Simulation summary

r2SCAN+rVV10 and r2SCAN gives CaGeSe2 (Pm) a centre wavenumber of the strongest Raman band of 79 cm-1, an integrated intensity of the strongest Raman line as a percentage of the total of 54, a scattering efficiency of the most intense Raman band of 94000 ×10⁻⁹ per cm per sr, a spectrally integrated Raman efficiency (all bands) of 170000 ×10⁻⁹ per cm per sr and a directionally averaged high-frequency permittivity of 10.77.
r2SCAN+rVV10 and r2SCAN gives BaNaP (P$\bar{6}$2m) a centre wavenumber of the strongest Raman band of 188 cm-1, an integrated intensity of the strongest Raman line as a percentage of the total of 23, a scattering efficiency of the most intense Raman band of 700 ×10⁻⁹ per cm per sr, a spectrally integrated Raman efficiency (all bands) of 3100 ×10⁻⁹ per cm per sr and a directionally averaged high-frequency permittivity of 7.31.
r2SCAN gives matteuccite (NaHSO$_{4}$·H$_{2}$O) a centre wavenumber of the strongest Raman band of 1037 cm-1, an integrated intensity of the strongest Raman line as a percentage of the total of 20, a scattering efficiency of the most intense Raman band of 38 ×10⁻⁹ per cm per sr, a spectrally integrated Raman efficiency (all bands) of 190 ×10⁻⁹ per cm per sr and a directionally averaged high-frequency permittivity of 2.14.
r2SCAN gives AlMgLa$_{3}$SrO$_{8}$ (Amm2) a centre wavenumber of the strongest Raman band of 457 cm-1, an integrated intensity of the strongest Raman line as a percentage of the total of 14, a scattering efficiency of the most intense Raman band of 35 ×10⁻⁹ per cm per sr, a spectrally integrated Raman efficiency (all bands) of 250 ×10⁻⁹ per cm per sr and a directionally averaged high-frequency permittivity of 4.25.
r2SCAN gives Ga2SiSe (I-42d) a centre wavenumber of the strongest Raman band of 189 cm-1, an integrated intensity of the strongest Raman line as a percentage of the total of 39, a scattering efficiency of the most intense Raman band of 2800 ×10⁻⁹ per cm per sr, a spectrally integrated Raman efficiency (all bands) of 7200 ×10⁻⁹ per cm per sr and a directionally averaged high-frequency permittivity of 11.05.
r2SCAN predicts that ullmannite-type IrSbSe has a centre wavenumber of the strongest Raman band of 217 cm-1, an integrated intensity of the strongest Raman line as a percentage of the total of 39, a scattering efficiency of the most intense Raman band of 2900 ×10⁻⁹ per cm per sr, a spectrally integrated Raman efficiency (all bands) of 7300 ×10⁻⁹ per cm per sr and a directionally averaged high-frequency permittivity of 15.90.
r2SCAN predicts that YHfF7 (P21) has a centre wavenumber of the strongest Raman band of 647 cm-1, an integrated intensity of the strongest Raman line as a percentage of the total of 23, a scattering efficiency of the most intense Raman band of 9.5 ×10⁻⁹ per cm per sr, a spectrally integrated Raman efficiency (all bands) of 40 ×10⁻⁹ per cm per sr and a directionally averaged high-frequency permittivity of 2.19.
r2SCAN+rVV10 and r2SCAN predicts that Mo$_{3}$WSe$_{2}$S$_{6}$ (P$\bar{6}$m2) has a centre wavenumber of the strongest Raman band of 248 cm-1, an integrated intensity of the strongest Raman line as a percentage of the total of 29, a scattering efficiency of the most intense Raman band of 1500 ×10⁻⁹ per cm per sr, a spectrally integrated Raman efficiency (all bands) of 5200 ×10⁻⁹ per cm per sr and a directionally averaged high-frequency permittivity of 11.84.
r2SCAN predicts that SrGe3S4 (Pm) has a centre wavenumber of the strongest Raman band of 60 cm-1, an integrated intensity of the strongest Raman line as a percentage of the total of 30, a scattering efficiency of the most intense Raman band of 17000 ×10⁻⁹ per cm per sr, a spectrally integrated Raman efficiency (all bands) of 55000 ×10⁻⁹ per cm per sr and a directionally averaged high-frequency permittivity of 9.72.
r2SCAN+rVV10 and r2SCAN gives ZnMg$_{4}$Se$_{5}$ (R3m) a centre wavenumber of the strongest Raman band of 55 cm-1, an integrated intensity of the strongest Raman line as a percentage of the total of 32, a scattering efficiency of the most intense Raman band of 23 ×10⁻⁹ per cm per sr, a spectrally integrated Raman efficiency (all bands) of 70 ×10⁻⁹ per cm per sr and a directionally averaged high-frequency permittivity of 4.64.
r2SCAN gives HgMg$_{3}$O$_{4}$ (Pmn2$_{1}$) a centre wavenumber of the strongest Raman band of 453 cm-1, an integrated intensity of the strongest Raman line as a percentage of the total of 42, a scattering efficiency of the most intense Raman band of 250 ×10⁻⁹ per cm per sr, a spectrally integrated Raman efficiency (all bands) of 590 ×10⁻⁹ per cm per sr and a directionally averaged high-frequency permittivity of 3.81.
r2SCAN+rVV10 and r2SCAN predicts that suredaite (SnPbS$_{3}$) has a centre wavenumber of the strongest Raman band of 311 cm-1, an integrated intensity of the strongest Raman line as a percentage of the total of 41, a scattering efficiency of the most intense Raman band of 7200 ×10⁻⁹ per cm per sr, a spectrally integrated Raman efficiency (all bands) of 17000 ×10⁻⁹ per cm per sr and a directionally averaged high-frequency permittivity of 8.83.
r2SCAN predicts that NaGe$_{3}$P$_{3}$ (Pmc2$_{1}$) has a centre wavenumber of the strongest Raman band of 92 cm-1, an integrated intensity of the strongest Raman line as a percentage of the total of 16, a scattering efficiency of the most intense Raman band of 1400 ×10⁻⁹ per cm per sr, a spectrally integrated Raman efficiency (all bands) of 8800 ×10⁻⁹ per cm per sr and a directionally averaged high-frequency permittivity of 8.40.
r2SCAN+rVV10 and r2SCAN predicts that AuCsO (I4/mmm) has a centre wavenumber of the strongest Raman band of 82 cm-1, an integrated intensity of the strongest Raman line as a percentage of the total of 38, a scattering efficiency of the most intense Raman band of 250 ×10⁻⁹ per cm per sr, a spectrally integrated Raman efficiency (all bands) of 650 ×10⁻⁹ per cm per sr and a directionally averaged high-frequency permittivity of 3.88.
r2SCAN predicts that monoclinic AgSbS$_{2}$ (C2/c) has a centre wavenumber of the strongest Raman band of 312 cm-1, an integrated intensity of the strongest Raman line as a percentage of the total of 19, a scattering efficiency of the most intense Raman band of 7200 ×10⁻⁹ per cm per sr, a spectrally integrated Raman efficiency (all bands) of 38000 ×10⁻⁹ per cm per sr and a directionally averaged high-frequency permittivity of 8.27.
r2SCAN+rVV10 and r2SCAN predicts that Cd$_{2}$MgSe$_{3}$ (Imm2) has a centre wavenumber of the strongest Raman band of 59 cm-1, an integrated intensity of the strongest Raman line as a percentage of the total of 46, a scattering efficiency of the most intense Raman band of 240 ×10⁻⁹ per cm per sr, a spectrally integrated Raman efficiency (all bands) of 520 ×10⁻⁹ per cm per sr and a directionally averaged high-frequency permittivity of 5.54.
r2SCAN predicts that Ti$_{2}$ZnLa$_{2}$O$_{8}$ (P$\bar{4}$m2) has a centre wavenumber of the strongest Raman band of 292 cm-1, an integrated intensity of the strongest Raman line as a percentage of the total of 17, a scattering efficiency of the most intense Raman band of 310 ×10⁻⁹ per cm per sr, a spectrally integrated Raman efficiency (all bands) of 1800 ×10⁻⁹ per cm per sr and a directionally averaged high-frequency permittivity of 4.80.
r2SCAN predicts that AlGaCu$_{2}$Se$_{2}$S$_{2}$ (C2) has a centre wavenumber of the strongest Raman band of 229 cm-1, an integrated intensity of the strongest Raman line as a percentage of the total of 29, a scattering efficiency of the most intense Raman band of 2300 ×10⁻⁹ per cm per sr, a spectrally integrated Raman efficiency (all bands) of 7900 ×10⁻⁹ per cm per sr and a directionally averaged high-frequency permittivity of 7.32.
r2SCAN predicts that Ru has a centre wavenumber of the strongest Raman band of 198 cm-1.
r2SCAN gives GaAlP$_{2}$O$_{8}$ (C2) a centre wavenumber of the strongest Raman band of 338 cm-1, an integrated intensity of the strongest Raman line as a percentage of the total of 20, a scattering efficiency of the most intense Raman band of 23 ×10⁻⁹ per cm per sr, a spectrally integrated Raman efficiency (all bands) of 110 ×10⁻⁹ per cm per sr and a directionally averaged high-frequency permittivity of 2.30.
r2SCAN gives CuMgLaP$_{2}$ (P3m1) a centre wavenumber of the strongest Raman band of 127 cm-1, an integrated intensity of the strongest Raman line as a percentage of the total of 37, a scattering efficiency of the most intense Raman band of 7500 ×10⁻⁹ per cm per sr, a spectrally integrated Raman efficiency (all bands) of 20000 ×10⁻⁹ per cm per sr and a directionally averaged high-frequency permittivity of 12.03.
r2SCAN+rVV10 and r2SCAN gives HgAsP (R3m) a centre wavenumber of the strongest Raman band of 428 cm-1, an integrated intensity of the strongest Raman line as a percentage of the total of 46, a scattering efficiency of the most intense Raman band of 11000 ×10⁻⁹ per cm per sr, a spectrally integrated Raman efficiency (all bands) of 23000 ×10⁻⁹ per cm per sr and a directionally averaged high-frequency permittivity of 13.36.
r2SCAN+rVV10 and r2SCAN gives GaInZnSe$_{4}$ (I$\bar{4}$) a centre wavenumber of the strongest Raman band of 142 cm-1, an integrated intensity of the strongest Raman line as a percentage of the total of 56, a scattering efficiency of the most intense Raman band of 4100 ×10⁻⁹ per cm per sr, a spectrally integrated Raman efficiency (all bands) of 7400 ×10⁻⁹ per cm per sr and a directionally averaged high-frequency permittivity of 6.92.
r2SCAN predicts that Ba$_{3}$Si$_{6}$O$_{9}$N$_{4}$ (P3) has a centre wavenumber of the strongest Raman band of 290 cm-1, an integrated intensity of the strongest Raman line as a percentage of the total of 11, a scattering efficiency of the most intense Raman band of 17 ×10⁻⁹ per cm per sr, a spectrally integrated Raman efficiency (all bands) of 150 ×10⁻⁹ per cm per sr and a directionally averaged high-frequency permittivity of 3.12.
r2SCAN+rVV10 and r2SCAN predicts that TaCuAg$_{2}$Te$_{4}$ (P$\bar{4}$2m) has a centre wavenumber of the strongest Raman band of 169 cm-1, an integrated intensity of the strongest Raman line as a percentage of the total of 48, a scattering efficiency of the most intense Raman band of 4400 ×10⁻⁹ per cm per sr, a spectrally integrated Raman efficiency (all bands) of 9300 ×10⁻⁹ per cm per sr and a directionally averaged high-frequency permittivity of 7.41.
r2SCAN+rVV10 and r2SCAN gives C$_{8}$H$_{10}$K$_{4}$O$_{13}$ (C2) a centre wavenumber of the strongest Raman band of 3031 cm-1, an integrated intensity of the strongest Raman line as a percentage of the total of 9, a scattering efficiency of the most intense Raman band of 26 ×10⁻⁹ per cm per sr, a spectrally integrated Raman efficiency (all bands) of 290 ×10⁻⁹ per cm per sr and a directionally averaged high-frequency permittivity of 2.36.
r2SCAN gives Sr5(AsO4)3F (P63/m) a centre wavenumber of the strongest Raman band of 832 cm-1, an integrated intensity of the strongest Raman line as a percentage of the total of 29, a scattering efficiency of the most intense Raman band of 77 ×10⁻⁹ per cm per sr, a spectrally integrated Raman efficiency (all bands) of 270 ×10⁻⁹ per cm per sr and a directionally averaged high-frequency permittivity of 2.86.
r2SCAN gives Ca$_{4}$DyO$_{10}$B$_{3}$ (Cm) a centre wavenumber of the strongest Raman band of 940 cm-1, an integrated intensity of the strongest Raman line as a percentage of the total of 15, a scattering efficiency of the most intense Raman band of 11 ×10⁻⁹ per cm per sr, a spectrally integrated Raman efficiency (all bands) of 78 ×10⁻⁹ per cm per sr and a directionally averaged high-frequency permittivity of 3.03.
r2SCAN gives HfOS (P2$_{1}$3) a centre wavenumber of the strongest Raman band of 319 cm-1, an integrated intensity of the strongest Raman line as a percentage of the total of 25, a scattering efficiency of the most intense Raman band of 310 ×10⁻⁹ per cm per sr, a spectrally integrated Raman efficiency (all bands) of 1200 ×10⁻⁹ per cm per sr and a directionally averaged high-frequency permittivity of 6.52.
r2SCAN predicts that In$_{2}$Ba$_{3}$O$_{6}$ (I4/mmm) has a centre wavenumber of the strongest Raman band of 559 cm-1, an integrated intensity of the strongest Raman line as a percentage of the total of 45, a scattering efficiency of the most intense Raman band of 210 ×10⁻⁹ per cm per sr, a spectrally integrated Raman efficiency (all bands) of 470 ×10⁻⁹ per cm per sr and a directionally averaged high-frequency permittivity of 4.25.
r2SCAN predicts that Cu$_{2}$La$_{2}$O$_{2}$SeS (P4mm) has a centre wavenumber of the strongest Raman band of 53 cm-1, an integrated intensity of the strongest Raman line as a percentage of the total of 51, a scattering efficiency of the most intense Raman band of 2000 ×10⁻⁹ per cm per sr, a spectrally integrated Raman efficiency (all bands) of 3900 ×10⁻⁹ per cm per sr and a directionally averaged high-frequency permittivity of 6.89.
r2SCAN+rVV10 and r2SCAN gives LiRbCl$_{2}$ (Cmcm) a centre wavenumber of the strongest Raman band of 138 cm-1, an integrated intensity of the strongest Raman line as a percentage of the total of 49, a scattering efficiency of the most intense Raman band of 5.1 ×10⁻⁹ per cm per sr, a spectrally integrated Raman efficiency (all bands) of 10 ×10⁻⁹ per cm per sr and a directionally averaged high-frequency permittivity of 2.42.